First-principles data

Measurements on Sm2O3 (C2/m) find a formation enthalpy of -433.9 kcal/mol (monoclinic, 298.15 K). With r2SCAN, we obtain for monoclinic samarium oxide a formation enthalpy of -3.72 eV atom⁻¹.
With r2SCAN+D4, we obtain for AsP [No. 36] a formation enthalpy of 0.04 eV atom⁻¹.
With r2SCAN, we obtain for Hf₃Mo [No. 166] a formation enthalpy of 0.19 eV atom⁻¹.
With r2SCAN, we obtain for Mg2GaNbO6 [R3] a formation enthalpy of -2.74 eV atom⁻¹.
Calculations on HfZr₇O₁₂S₄ [No. 4] with r2SCAN yield a formation enthalpy of -3.24 eV atom⁻¹.
In the lab, CdF2 (C1 (fluorite), Fm-3m) shows a formation enthalpy of -700.4 kJ/mol (298.15 K). With r2SCAN, we obtain for cadmium fluoride [No. 136] a formation enthalpy of -2.45 eV atom⁻¹.
With r2SCAN, we obtain for Na₄Li(CN₂)₂(N₃) [No. 139] a formation enthalpy of -0.48 eV atom⁻¹.
With r2SCAN, we obtain for Pt₃Si₂ [No. 11] a formation enthalpy of -0.57 eV atom⁻¹.
Calculations on NaCaSnBrCl₄ [No. 14] with r2SCAN+rVV10 yield a formation enthalpy of -1.94 eV atom⁻¹.
With r2SCAN+U, we obtain for Pb₂CrOsO₆ [No. 148] a formation enthalpy of -1.54 eV atom⁻¹.
Calculations on U₂Cr₂C₃ [No. 12] with PBEsol yield a formation enthalpy of -0.32 eV atom⁻¹.
Calculations on KAgS [No. 63] with r2SCANh yield a formation enthalpy of -0.82 eV atom⁻¹.
Calculations on LiCaAlN2 [P21/c] with r2SCAN+rVV10 yield a formation enthalpy of -1.27 eV atom⁻¹.
Calculations on Y3Au3Bi4 [I-43d] with r2SCAN+rVV10 yield a formation enthalpy of -0.77 eV atom⁻¹.
Calculations on KNiGa₄As₂ [No. 166] with PBEsol yield a formation enthalpy of -0.38 eV atom⁻¹.
In the lab, AlF3 (R-3c) shows a formation enthalpy of -1510.4 kJ/mol (single crystal, 298.15 K, fluorine combustion calorimetry). With r2SCAN, we obtain for eta-aluminum fluoride a formation enthalpy of -3.85 eV atom⁻¹.
With PBE0, we obtain for Cs4Mg3Br4Cl6 [Cmce] a formation enthalpy of -2.01 eV atom⁻¹.
Calculations on InAlTe₂ [No. 122] with HSE06+D3 yield a formation enthalpy of -0.33 eV atom⁻¹.
Calculations on RbMnN₂ [No. 64] with r2SCAN yield a formation enthalpy of -0.36 eV atom⁻¹.
With HSE06, we obtain for stannite copper zinc silicon sulfide a formation enthalpy of -0.70 eV atom⁻¹.
With vdW-DF-cx, we obtain for Ge5P12Se5 [Pm] a formation enthalpy of -0.10 eV atom⁻¹.
With r2SCAN, we obtain for YbGa₂N₂ [No. 194] a formation enthalpy of -0.76 eV atom⁻¹.
Calculations on Mg₃Hf₅N₈ [No. 166] with r2SCAN yield a formation enthalpy of -1.73 eV atom⁻¹.
With r2SCAN+U, we obtain for MgCoCr₄O₈ [No. 216] a formation enthalpy of -2.38 eV atom⁻¹.